Crystal	Symmetry	System	Method	Remark	Result
the gas-phase reaction SiMe3(NHSiMe3) + NH3 → SiMe3(NH2) + SiMe3(NH2)	-	-	transition-state theory on CCSD(T)//PBE0-D3(BJ)	not checked against measurements; the barrier from the reactants' complex may be much higher	log10 of the rate per molecule in s⁻¹ under 100 Pa of the co-reactant (200 °C) -16.9; log10 of the rate per molecule in s⁻¹ under 100 Pa of the co-reactant (300 °C) -13.7; log10 of the rate per molecule in s⁻¹ under 100 Pa of the co-reactant (400 °C) -11.3
wurtzite BeO	P63mc	S on O's site, neutral, 1e20 defects/cm³	r2SCAN + T-matrix and Boltzmann transport	this method missed its lab check	mean phonon-defect scattering rate from the force-constant change alone (3 THz) 0.15 ns⁻¹; mean phonon-defect scattering rate from the force-constant change alone (4 THz) 0.57 ns⁻¹; mean phonon-defect scattering rate from the force-constant change alone (6 THz) 4.1 ns⁻¹; mean phonon-defect scattering rate from the force-constant change alone (8 THz) 17 ns⁻¹; mean phonon-defect scattering rate from the force-constant change alone (12 THz) 59 ns⁻¹; mean phonon-defect scattering rate from the force-constant change alone (16 THz) 49 ns⁻¹
ion-pair production in the gas phase (e + LaCl2 → LaCl⁺ + Cl⁻ + e)	-	-	PBE0-D3(BJ)//ωB97X-D3(BJ)	not checked against measurements	thermochemical threshold energy at 0 K 7.34 eV
the gas-phase dissociative ionization e⁻ + MoO(Me-amd) → MoO⁺ + Me-amd + 2 e⁻	-	Me-amd: N,N'-dimethylacetamidinato	ωB97M-V//ωB97X-D3(BJ)	not checked against measurements; a ground state's spin is unsure	thermochemical threshold energy at 0 K 12.13 eV
stepped (0001) surface of 4H-SiC (bilayer step height), all other surface sites capped by H	-	reaction F* + H* → HF(g) (recombinative desorption) at an atom of a step's edge and a top atom bonded to it (C-F and Si-H), 2.62 nm² surface cell	r2SCAN+rVV10	this method missed its lab check on barriers	activation barrier 3.23 eV; reverse barrier (from the adsorbed products) 2.40 eV
sinoite (Si2N2O)	-	Ti_Si center, charge -1, spin 1/2, about C1 symmetry, nucleus: Si with 1 O at 1.64 Å and 3 N at 1.67 to 1.75 Å, 2.99 Å from the atom with the most spin	r2SCAN on HSE06 geometries	-	net spin on the atom (in its Voronoi cell) 0.007 electrons
amorphous Al2O3 with 7.2 OH per nm²	-	inhibitor layer of butanal (bound by butanal → C4H8O*), 1.11 nm² cell	rev-vdW-DF2//r2SCAN+rVV10	r2SCAN+rVV10 missed its lab check on layers' densities and losses; one patch of a glass that a learned potential made; the slab has a lower form; this layer may not form	saturation coverage (until sites run out or further molecules gain over 0.5 eV less than the first) 4.5 molecules per nm²
amorphous HfO2 with 6.7 OH per nm²	-	reaction [C2H3O2]* + Hf(NEtMe)4 → NEtMe* + [C2H3O2]Hf(NEtMe)3* (Hf(NEtMe)4 = tetrakis(ethylmethylamido)hafnium) at a full inhibitor layer of acetic acid (bound by AcOH + OH* → C2H3O2* + H2O; 6.7 per nm²), less one molecule per cell,, 1.19 nm² cell	optB88-vdW//r2SCAN+rVV10	not checked against measurements; an unconfirmed saddle; crowded by its periodic images; one patch of a glass that a learned potential made	activation barrier (from the adsorbed state) 1.85 eV